PBEsol predicts that Li<sub>4</sub>Ba<sub>2</sub>Cd<sub>4</sub>SiGe<sub>3</sub> (Cm) has a density of 5.407 g/cm³, a mean distance to the nearest neighbour of 2.788 Å, a lattice constant a of 17.44 Å, a lattice constant b of 4.526 Å, a lattice constant c of 7.857 Å and a β of the conventional cell of 98.77 °.
r2SCAN gives SrVSbO6 (Cm) a density of 4.725 g/cm³, a mean distance to the nearest neighbour of 1.909 Å, a lattice constant a of 9.567 Å, a lattice constant b of 3.840 Å, a lattice constant c of 7.462 Å and a β of the conventional cell of 114.0 °.
r2SCAN gives Cd2Ge2PSb3 (C2) a density of 5.476 g/cm³, a mean distance to the nearest neighbour of 2.528 Å, a lattice constant a of 13.32 Å, a lattice constant b of 6.288 Å, a lattice constant c of 6.193 Å and a β of the conventional cell of 116.4 °.
r2SCAN gives Ti<sub>3</sub>Mo<sub>2</sub>C<sub>5</sub> (C2/m) a density of 6.483 g/cm³, a mean distance to the nearest neighbour of 2.145 Å, a lattice constant a of 9.666 Å, a lattice constant b of 4.326 Å, a lattice constant c of 6.832 Å and a β of the conventional cell of 134.8 °.
r2SCAN predicts that TaW<sub>5</sub>Pt<sub>2</sub> (P-4m2) has a density of 19.32 g/cm³, a mean distance to the nearest neighbour of 2.586 Å, a lattice constant a of 5.036 Å, a lattice constant c of 5.051 Å, a mean distance from W to its 14 nearest neighbours of 2.929 Å and a mean distance from Ta to its 14 nearest neighbours of 2.934 Å.
r2SCAN predicts that InAl3GaSb5 (Cm) has a density of 4.768 g/cm³, a mean distance to the nearest neighbour of 2.683 Å, a lattice constant a of 22.96 Å, a lattice constant b of 4.418 Å, a lattice constant c of 6.238 Å and a β of the conventional cell of 105.7 °.
PBEsol predicts that MnFeSnF<sub>6</sub> (C2) has a density of 4.344 g/cm³, a mean distance to the nearest neighbour of 2.107 Å, a mean distance from Mn to its 6 nearest neighbours of 2.109 Å and a mean distance from Fe to its 6 nearest neighbours of 2.063 Å.
r2SCAN gives TaSiGe (Fmm2) a density of 10.19 g/cm³, a mean distance to the nearest neighbour of 2.717 Å, a mean distance from Ge to its 10 nearest neighbours of 2.740 Å and a mean distance from Si to its 10 nearest neighbours of 2.734 Å.
r2SCAN predicts that Cu<sub>4</sub>Ag<sub>2</sub>PdIn<sub>3</sub>Sn<sub>2</sub> (Pm) has a density of 8.250 g/cm³, a mean distance to the nearest neighbour of 2.588 Å, a lattice constant a of 7.587 Å, a lattice constant b of 4.389 Å, a lattice constant c of 14.21 Å and a β of the conventional cell of 99.72 °.
HSE06 gives ZrTi3Ni4In2Sb2 (C2) a density of 7.469 g/cm³, a mean distance to the nearest neighbour of 2.546 Å, a lattice constant a of 8.392 Å, a lattice constant b of 11.89 Å, a lattice constant c of 5.940 Å and a β of the conventional cell of 135.0 °.
PBEsol predicts that ZnCd3Hg2O6 (Cm) has a density of 8.790 g/cm³, a mean distance to the nearest neighbour of 2.099 Å, a lattice constant a of 17.71 Å, a lattice constant b of 3.339 Å, a lattice constant c of 5.792 Å and a β of the conventional cell of 96.94 °.
r2SCAN predicts that TiSiO<sub>4</sub> (I4<sub>1</sub>/a) has a density of 4.365 g/cm³, a mean distance to the nearest neighbour of 1.709 Å and a mean distance from Ti to its 8 nearest neighbours of 2.102 Å.
PBEsol predicts that Tl<sub>2</sub>AlGaSe<sub>4</sub> (I-42m) has a density of 6.763 g/cm³, a mean distance to the nearest neighbour of 2.618 Å, a lattice constant a of 7.964 Å, a lattice constant c of 6.358 Å, a mean distance from Ga to its 4 nearest neighbours of 2.448 Å and a mean distance from Al to its 4 nearest neighbours of 2.427 Å.
PBEsol predicts that Ca2Pb3As3O12Br (P63/m) has a density of 6.124 g/cm³, a mean distance to the nearest neighbour of 1.936 Å, a lattice constant a of 10.28 Å, a lattice constant c of 7.095 Å and a mean distance from Br to its 14 nearest neighbours of 3.327 Å.
r²SCAN+D3(BJ) gives Pt<sub>5</sub>PdTe<sub>9</sub>S<sub>3</sub> (Cm) a density of 8.851 g/cm³, a mean distance to the nearest neighbour of 2.567 Å, a lattice constant a of 6.713 Å, a lattice constant b of 11.64 Å, a lattice constant c of 11.38 Å and a β of the conventional cell of 101.0 °.
r2SCAN gives Ba<sub>2</sub>Au<sub>6</sub>Tl<sub>5</sub>In (Pm) a density of 11.79 g/cm³, a mean distance to the nearest neighbour of 2.942 Å, a lattice constant a of 8.184 Å, a lattice constant b of 4.730 Å, a lattice constant c of 9.439 Å and a β of the conventional cell of 90.55 °.
r2SCAN gives ZnHg<sub>3</sub>Te<sub>4</sub> (Pmn2<sub>1</sub>) a density of 7.263 g/cm³, a mean distance to the nearest neighbour of 2.723 Å, a lattice constant a of 9.113 Å, a lattice constant b of 7.882 Å, a lattice constant c of 7.496 Å and a mean distance from Zn to its 4 nearest neighbours of 2.655 Å.
r2SCAN predicts that BaSr<sub>3</sub>Si<sub>6</sub> (Amm2) has a density of 3.719 g/cm³, a mean distance to the nearest neighbour of 2.768 Å, a lattice constant a of 4.028 Å, a lattice constant b of 4.904 Å, a lattice constant c of 25.71 Å and a mean distance from Sr to its 7 nearest neighbours of 3.309 Å.
PBEsol predicts that K5LiAs2 (R-3m) has a density of 2.298 g/cm³, a mean distance to the nearest neighbour of 3.059 Å, a lattice constant a of 5.662 Å, a lattice constant c of 27.51 Å and a mean distance from As to its nearest neighbour of 2.459 Å.
r2SCAN predicts that InAl<sub>5</sub>Sb<sub>2</sub>As<sub>4</sub> (Pm) has a density of 4.243 g/cm³, a mean distance to the nearest neighbour of 2.515 Å, a lattice constant a of 7.234 Å, a lattice constant b of 4.185 Å, a lattice constant c of 10.25 Å and a β of the conventional cell of 90.10 °.
r2SCAN gives CdCu2O3 (Pmmn) a density of 6.704 g/cm³, a mean distance to the nearest neighbour of 1.946 Å, a lattice constant a of 3.994 Å, a lattice constant b of 9.938 Å, a lattice constant c of 3.588 Å and a mean distance from Cd to its 6 nearest neighbours of 2.378 Å.
r2SCAN gives Pd5AuCu4 (Amm2) a density of 11.81 g/cm³, a mean distance to the nearest neighbour of 2.605 Å, a lattice constant a of 3.966 Å, a lattice constant b of 3.968 Å, a lattice constant c of 17.57 Å and a mean distance from Au to its 12 nearest neighbours of 2.754 Å.
r2SCAN predicts that Ag<sub>5</sub>Pd<sub>3</sub>Al (Imm2) has a density of 10.15 g/cm³, a mean distance to the nearest neighbour of 2.733 Å, a lattice constant a of 3.880 Å, a lattice constant b of 8.742 Å, a lattice constant c of 8.545 Å and a mean distance from Pd to its 12 nearest neighbours of 2.835 Å.
r²SCAN+D3(BJ) predicts that Te (C2) has a density of 6.165 g/cm³, a mean distance to the nearest neighbour of 2.844 Å and a mean distance from Te to its 2 nearest neighbours of 2.844 Å. In experiments on Te (rhombic), the density is 6.24 g/cm³ (293 K).